Calculated properties

Ba₃Au₃In₈ (C2/m)
functional: DFT (r2SCAN)
electron occupation of the 5p subshell per indium atom: 2.3
occupied In 5p band center relative to the Fermi level: -2.72 eV

V5Mo3 (Cmmm)
functional: DFT (r2SCAN)
electron occupation of the 3d subshell per vanadium atom: 3.9
occupied V 3d band center relative to the Fermi level: -1.46 eV
electron occupation of the 4d subshell per molybdenum atom: 5.4
occupied Mo 4d band center relative to the Fermi level: -2.31 eV

Rb₃Pu₂HfTe₆ (C2/m)
functional: r²SCAN+rVV10
electron occupation of the 5s subshell per tellurium atom: 1.7
occupied Te 5s band center relative to the Fermi level: -11.48 eV
electron occupation of the 5p subshell per tellurium atom: 4.7
occupied Te 5p band center relative to the Fermi level: -3.11 eV

Th₃SnN₃ (C2/m)
functional: DFT (r2SCAN)
electron occupation of the 5p subshell per tin atom: 3.0
occupied Sn 5p band center relative to the Fermi level: -1.37 eV
electron occupation of the 2p subshell per nitrogen atom: 3.8
occupied N 2p band center relative to the Fermi level: -3.29 eV

CaIrPtGe₂ (P4/nmm)
functional: DFT (r2SCAN)
electron occupation of the 5d subshell per iridium atom: 8.2
occupied Ir 5d band center relative to the Fermi level: -3.07 eV
electron occupation of the 5d subshell per platinum atom: 9.0
occupied Pt 5d band center relative to the Fermi level: -4.04 eV
electron occupation of the 4s subshell per germanium atom: 1.5
occupied Ge 4s band center relative to the Fermi level: -9.33 eV

In₇RhGeO₈ (F4̄3m)
functional: DFT (r2SCAN)
electron occupation of the 4s subshell per germanium atom: 0.6
VBM-referenced center of mass of the occupied Ge 4s partial DOS: -8.32 eV
electron occupation of the 4p subshell per germanium atom: 1.0
VBM-referenced center of mass of the occupied Ge 4p partial DOS: -5.27 eV
electron occupation of the 2p subshell per oxygen atom: 4.9
VBM-referenced center of mass of the occupied O 2p partial DOS: -3.84 eV

CsTl₂CdF₅ (Immm)
functional: DFT (r2SCAN)
electron occupation of the 5p subshell per cesium atom: 5.9
VBM-referenced center of mass of the occupied Cs 5p partial DOS: -6.36 eV
electron occupation of the 6s subshell per thallium atom: 1.8
VBM-referenced center of mass of the occupied Tl 6s partial DOS: -2.45 eV
electron occupation of the 6p subshell per thallium atom: 0.5
VBM-referenced center of mass of the occupied Tl 6p partial DOS: -2.96 eV

Yb(OH)3 (R-3)
functional: DFT (r2SCAN)
electron occupation of the 5d subshell per ytterbium atom: 1.1
VBM-referenced center of mass of the occupied Yb 5d partial DOS: -3.39 eV
electron occupation of the 4f subshell per ytterbium atom: 13
VBM-referenced center of mass of the occupied Yb 4f partial DOS: -1.32 eV
electron occupation of the 2p subshell per oxygen atom: 5.0
VBM-referenced center of mass of the occupied O 2p partial DOS: -2.96 eV

RbBaGaTe3 (Cmcm)
functional: r²SCAN+rVV10
electron occupation of the 4p subshell per gallium atom: 1.9
electron occupation of the 5s subshell per tellurium atom: 1.8
VBM-referenced center of mass of the occupied Te 5s partial DOS: -10.19 eV
electron occupation of the 5p subshell per tellurium atom: 4.8
VBM-referenced center of mass of the occupied Te 5p partial DOS: -1.52 eV

Ce₂(CN₂)NCl (Cmmm)
functional: DFT (r2SCAN)
electron occupation of the 5d subshell per cerium atom: 1.4
VBM-referenced center of mass of the occupied Ce 5d partial DOS: -4.44 eV
electron occupation of the 4f subshell per cerium atom: 1.2
VBM-referenced center of mass of the occupied Ce 4f partial DOS: -0.63 eV
electron occupation of the 2p subshell per carbon atom: 1.9
VBM-referenced center of mass of the occupied C 2p partial DOS: -7.59 eV

La2CoIr3P4 (P-4m2)
functional: DFT (r2SCAN)
electron occupation of the 5d subshell per lanthanum atom: 2.3
occupied La 5d band center relative to the Fermi level: -3.21 eV
electron occupation of the 4f subshell per lanthanum atom: 0.2
occupied La 4f band center relative to the Fermi level: -2.09 eV
electron occupation of the 3d subshell per cobalt atom: 7.9
occupied Co 3d band center relative to the Fermi level: -2.06 eV

C₂₂H₁₈Br₄O₄ (C2/m)
functional: r²SCAN+rVV10
electron occupation of the 4p subshell per bromine atom: 4.9
VBM-referenced center of mass of the occupied Br 4p partial DOS: -3.33 eV